Computed values

crystal & symmetry & system & method & remark & result \\
\hline
HfCl₄ on a fluorinated monoclinic HfO₂(001) slab with 7.6 F in bridging sites per nm² & - & intact molecule, surface coverage 0.95 nm^-2 & rev-vdW-DF2//r²SCAN+rVV10 & not checked against measurements; one of several forms of this termination; the surface is metastable, as it has a lower form & adsorption energy, defined as E(adsorbate/surface) − E(surface) − E(free adsorbate) -2.06 eV \\
isolated neutral K–Sr atom pair & - & lowest-lying electronic state obtained & scalar-relativistic r²SCAN & - & energy of the HOMO with the atoms 2 Å apart -1.69 eV; energy of the HOMO with the atoms 2.2 Å apart -2.07 eV; energy of the HOMO with the atoms 2.4 Å apart -2.24 eV; energy of the HOMO with the atoms 2.6 Å apart -2.27 eV; energy of the HOMO with the atoms 2.8 Å apart -2.21 eV; energy of the HOMO with the atoms 3 Å apart -2.12 eV \\
zirconium nitride (ZrN) & Fm3̄m, no. 225 & migration of the Pt interstitial & r²SCAN & - & Bader charge on Pt in the most stable configuration -1.44 e; μ(Pt) in the lowest-energy state 0.0 μ_B; relaxation volume in the lowest-energy state 27.7 Å3; closest Pt-N contact in the lowest-energy structure 2.02 Å; closest Pt-Zr contact in the lowest-energy structure 2.45 Å \\
an O dangling bond (backed by one Si) with F in place of the O near the interface of SiO2 on Si(001) & - & 4.0 Å into the amorphous SiO2 from interface 1 & r²SCAN & one site in one model; shallow levels aren't counted & charge state of lowest formation energy over the whole Si band gap 0.00 e \\